Simulation summary

M-gadolinium tantalate, chlorine incorporated on the oxygen sublattice (4-fold site), 1 in 16 / SevenNet-l3i5 (machine-learned potential) / substitution energy E_sub: 4.37 eV
ordered Hf₀.₇₅Ti₀.₂₅Se₁.₅Te₀.₅ in P2/m, no. 10, iodine incorporated on the selenium sublattice (next to 3 Hf), 1 in 24 / SevenNet-0 (machine-learned potential) (remark: doubtful: it includes the strain energy of another functional's geometry) / substitution energy E_sub: 0.42 eV
Ca₃OZn in R-3m, no. 166, fluorine incorporated on the oxygen sublattice, 1 in 7 / HSE / substitution energy E_sub: 0.30 eV
CCoLa₂Mg in P4/mmm, no. 123, iron incorporated on the cobalt sublattice, 1 in 6 / MACE-MPA-0 (machine-learned potential) / substitution energy E_sub: 0.07 eV
MnBiNbO5 in P1, Cd substituting for Bi, 1 in 4 / HSE (remark: doubtful: two programs disagree under PBEsol) / substitution energy E_sub: 0.71 eV
PtN2O2 in R-3m, Au substituting for Pt, 1 in 7 / r2SCAN+rVV10 / substitution energy E_sub: 2.74 eV
Cu₃S₄Sb in P-43m, no. 215, magnesium incorporated on the copper sublattice, 1 in 12 / BEEF-vdW (remark: doubtful: it includes the strain energy of another functional's geometry) / substitution energy E_sub: -2.02 eV
Ge₂NiSi₂Ti₃ in Pm, no. 6, molybdenum incorporated on the titanium sublattice (6-fold site), 1 in 12 / r²SCAN / substitution energy E_sub: 0.76 eV
Cd3HgSe2Te2 in Amm2, P substituting for Te, 1 in 8 / PET-OMat-S (machine-learned potential) / substitution energy E_sub: 1.09 eV
L21 Co₂FeSi, germanium incorporated on the silicon sublattice, 1 in 8 / DFT-LDA (remark: doubtful: it includes the strain energy of another functional's geometry) / substitution energy E_sub: 0.88 eV
CrFeRh₁₄ in P4/mmm, no. 123, ruthenium incorporated on the rhodium sublattice (site 2 of 5), 1 in 28 / r²SCAN / substitution energy E_sub: 0.07 eV
AgBa₂Zn₃ in Fmmm, no. 69, cadmium incorporated on the silver sublattice, 1 in 4 / r²SCAN / substitution energy E_sub: -0.05 eV
ordered In₀.₂Ga₀.₈N in Imm2, no. 44, silicon incorporated on the nitrogen sublattice (next to 2 Ga and 2 In), 1 in 15 / vdW-DF-cx (remark: doubtful: it includes the strain energy of another functional's geometry) / substitution energy E_sub: 4.56 eV
PbHfO3 in R3c, Ag substituting for Pb, 1 in 6 / vdW-DF-cx (remark: doubtful: it includes the strain energy of another functional's geometry) / substitution energy E_sub: 3.32 eV
B₄BaPt₄ in I4/m, no. 87, carbon incorporated on the boron sublattice, 1 in 12 / r²SCAN / substitution energy E_sub: 2.49 eV
potassium perrhenate in C2/c, no. 15, cesium incorporated on the potassium sublattice, 1 in 4 / GGA-PBEsol / substitution energy E_sub: 0.10 eV
MnSb₂Yb in P4/nmm, no. 129, molybdenum incorporated on the manganese sublattice, 1 in 8 / GGA-PBEsol / substitution energy E_sub: 0.47 eV
Mn₂Nb₃Ru in P4/mmm, no. 123, tungsten incorporated on the niobium sublattice (next to 8 Mn and 6 Nb), 1 in 12 / GGA-PBEsol / substitution energy E_sub: 0.62 eV
AlAs₄B₃ in R3m, no. 160, tellurium incorporated on the arsenic sublattice (site 4 of 4), 1 in 16 / rMS-RPBEl (remark: doubtful: it includes the strain energy of another functional's geometry) / substitution energy E_sub: 1.91 eV
Fe₃MnNi₈ in F222, no. 22, platinum incorporated on the iron sublattice (next to 12 Ni), 1 in 9 / PET-OMat-S (machine-learned potential) / substitution energy E_sub: -0.14 eV
La3NbO7 in C2221, Hf substituting for Nb, 1 in 4 / r2SCAN+D3(BJ) / substitution energy E_sub: 0.40 eV
ScHfZr2 in P4/mmm, Y substituting for Hf, 1 in 8 / r²SCAN / substitution energy E_sub: 0.14 eV
Hf3Cu in P4/mmm, Ni substituting for Cu, 1 in 8 / DFT-LDA (remark: doubtful: it includes the strain energy of another functional's geometry) / substitution energy E_sub: -0.68 eV
Al₃Cu₂ in P-3m1, no. 164, lithium incorporated on the aluminum sublattice (6-fold site), 1 in 18 / r²SCAN (remark: doubtful) / substitution energy E_sub: -0.63 eV